First-principles data

r²SCAN-D4/SMD//B3LYP-D4 run on aqueous oxidation of the Si-B bond of Si(OH)3-BH3⁻ (a cluster model of boron-doped silicon) by H2O2, microsolvated by 3 additional waters, 1 mol/L etchant, concerted oxidation (remark: this method missed its lab check; B3LYP-D4 and ωB97M-V disagree, so the saddle may be misplaced) finished: largest free energy barrier at 25 °C measured from the reactants or any preceding minimum = 71.6 kJ/mol, log10 of the Eyring rate constant per bond (s⁻¹) at 25 °C and 1 M etchant = 0.2
r²SCAN-D4/SMD//B3LYP-D4 run on strained SiO₂ etching by OH⁻(aq) (ring cluster SiF₂O(SiH₂O), Si-O bond broken at SiF₂-O), associative attack at 1 molar etchant, with 3 more water molecules included explicitly (remark: this method missed its lab check; rough, as its top isn't a saddle) finished: largest free energy barrier at 25 °C measured from the reactants or any preceding minimum = 33.0 kJ/mol, log10 of the Eyring rate constant per bond (s⁻¹) at 25 °C and 1 M etchant = 7.0
ωB97M-V/C-PCM//B3LYP-D4 run on Si(OSiH₃)₂(OH)–CH₃ + HF₂⁻(aq) (Si–C cleavage, low-k SiCOH cluster model), 3 extra explicit H2O, [etchant] = 1 M, associative alternative to the lowest pathway found (remark: this method missed its lab check) finished: largest free energy barrier at 25 °C measured from the reactants or any preceding minimum = 168.3 kJ/mol
r²SCAN-D4/SMD//B3LYP-D4 run on aqueous reaction of HF₂⁻ with the borosilicate glass model cluster Si(OH)₃-OB(OH)₃⁻ to break the Si-O bond, 3 extra explicit H2O, [etchant] = 1 M, associative alternative to the lowest pathway found (remark: this method missed its lab check; continuum solvation is poor at so high a charge) finished: largest free energy barrier at 25 °C measured from the reactants or any preceding minimum = 61.5 kJ/mol
PBE0-D3(BJ)/SMD//B3LYP-D4 run on the aqueous cleavage of the Si-N bond of Si(CH3)(NH2)2-NHSiH3 (a cluster model of SiCN) by water, 3 further explicit waters, in pure water, associative path (remark: this method missed its lab check; ωB97M-V's Si-N barriers are far below those from measured etch rates) finished: largest free energy barrier at 25 °C measured from the reactants or any preceding minimum = 71.5 kJ/mol, common logarithm of the transition-state theory (TST) rate per bond per second in pure water at 25 °C = 0.3
LC-ωPBE-D3(BJ)/SMD//B3LYP-D4 run on wet-etch step in which aqueous HF₂⁻ breaks the V-O bond of the V₂O₅ cluster model VO(OH)₂-OVO(OH)₂, 3 additional explicit water molecules, 1 M etchant, pathway in which the metal first binds the incoming group (remark: this method missed its lab check; the metal has fewer neighbors than in many solids, so may react far more easily than its film; the metal may hold too few waters; ωB97M-V's barriers on metals are below measured ones; forms with a further bridge, which can be much lower, were left out) finished: largest free energy barrier at 25 °C measured from the reactants or any preceding minimum = 47.8 kJ/mol, log10 of the Eyring rate constant per bond (s⁻¹) at 25 °C and 1 M etchant = 4.4
r²SCAN-D4/SMD//B3LYP-D4 run on neutral Ge–Sn bond hydrolysis in GeH₂(OH)–SnH₃ (GeSn cluster model) in water, neat H₂O, direct path not via an adduct, 3 added explicit H₂O (remark: this method missed its lab check) finished: largest free energy barrier at 25 °C measured from the reactants or any preceding minimum = 108.8 kJ/mol, common logarithm of the transition-state theory (TST) rate per bond per second in pure water at 25 °C = -6.3
ωB97M-V/SMD//B3LYP-D4 run on the aqueous cleavage of the Si-Br bond of Si(SiH3)3-Br (a cluster model of silicon after a halogen's etch) by water (helped by NH3), 3 further explicit waters, etchant at 1 mol/L, direct path with no adduct (remark: this method missed its lab check; rough, as its top isn't a saddle) finished: largest free energy barrier at 25 °C measured from the reactants or any preceding minimum = 29.7 kJ/mol, log10 of the Eyring rate constant per bond (s⁻¹) at 25 °C and 1 M etchant = 7.6, log_10 of the per-bond second-order Eyring rate constant (M⁻¹ s⁻¹) at 25 °C in the dilute limit = 7.6
ωB97M-V/C-PCM//B3LYP-D4 run on Si–Si oxidation reaction between the HO₂⁻ anion and the Si(SiH₃)(OH)₂–SiH₃ molecular cluster model of silicon in water, multistep oxidation in 1 M etchant with 3 extra explicit solvent waters (remark: this method missed its lab check) finished: largest free energy barrier at 25 °C measured from the reactants or any preceding minimum = 30.4 kJ/mol, log10 of the Eyring rate constant per bond (s⁻¹) at 25 °C and 1 M etchant = 7.5
ωB97M-V/SMD//B3LYP-D4 run on oxidation of the Si-Si bond in the silicon cluster model SiH₂(OH)-SiF₃ by H₂O₂ in aqueous solution, multistep oxidation in 1 M etchant with 3 extra explicit solvent waters (remark: this method missed its lab check) finished: largest free energy barrier at 25 °C measured from the reactants or any preceding minimum = 50.5 kJ/mol, log10 of the Eyring rate constant per bond (s⁻¹) at 25 °C and 1 M etchant = 3.9, log_10 of the per-bond second-order Eyring rate constant (M⁻¹ s⁻¹) at 25 °C in the dilute limit = 3.9
DLPNO-CCSD(T)/CBS//B3LYP-D4 plus ωB97M-V/SMD solvation run on aqueous cleavage of the Si-B bond of Si(OH)3-BH3⁻ (a cluster model of boron-doped silicon) by water, alternative direct route with no adduct rather than the lowest route found, in neat water with 3 additional explicit waters (remark: this method missed its lab check) finished: largest free energy barrier at 25 °C measured from the reactants or any preceding minimum = 149.8 kJ/mol
r²SCAN-D4/SMD//B3LYP-D4 run on aqueous Si–Cl bond cleavage in SiCl₃-Cl by H2O with the assistance of HF, 3 extra explicit H2O, [etchant] = 1 M, associative alternative to the lowest pathway found (remark: this method missed its lab check) finished: largest free energy barrier at 25 °C measured from the reactants or any preceding minimum = 62.3 kJ/mol
LC-ωPBE-D3(BJ)/SMD//B3LYP-D4 run on aqueous cleavage of the Ge-S bond of Ge(OH)3-SGeH3 (a cluster model of sulfur-passivated germanium) by H3PO4, microsolvated by 3 additional waters, etchant at 1 mol L⁻¹, second alternative to the lowest-energy path found, associative mechanism (remark: this method missed its lab check) finished: largest free energy barrier at 25 °C measured from the reactants or any preceding minimum = 95.9 kJ/mol
ωB97M-V/SMD//B3LYP-D4 run on aqueous cleavage of the In-O bond of In(OH)2(H2O)-OGa(OH)2(H2O) (a cluster model of an oxide of In, Ga, Zn or Sn, such as IGZO or ITO) by F⁻, 3 additional explicit water molecules, 1 M etchant, pathway in which the metal first binds the incoming group (remark: this method missed its lab check; the metal has fewer neighbors than in many solids, so may react far more easily than its film; the metal may hold too few waters; ωB97M-V's barriers on metals are below measured ones; forms with a further bridge, which can be much lower, were left out) finished: largest free energy barrier at 25 °C measured from the reactants or any preceding minimum = 29.9 kJ/mol, log10 of the Eyring rate constant per bond (s⁻¹) at 25 °C and 1 M etchant = 7.6
LC-ωPBE-D3(BJ)/SMD//B3LYP-D4 run on wet-etch step in which aqueous OH⁻ breaks the Ge-O bond of the GeO₂ cluster model Ge(OH)F₂-OGe(OH)₃, associative attack at 1 molar etchant, with 3 more water molecules included explicitly (remark: this method missed its lab check) finished: largest free energy barrier at 25 °C measured from the reactants or any preceding minimum = 58.2 kJ/mol, log10 of the Eyring rate constant per bond (s⁻¹) at 25 °C and 1 M etchant = 2.6
PBE0-D3(BJ)/SMD//B3LYP-D4 run on Si–N bond-breaking reaction between H₃PO₄ and Si(OH)₂-NH in the Si3N4 model ring Si(OH)₂NH(SiH₂NH) under aqueous conditions, 3 extra explicit H2O, [etchant] = 1 M, associative alternative to the lowest pathway found (remark: this method missed its lab check; rough, as a constrained structure stands in for a saddle; ωB97M-V's Si-N barriers are far below those from measured etch rates) finished: largest free energy barrier at 25 °C measured from the reactants or any preceding minimum = 13.8 kJ/mol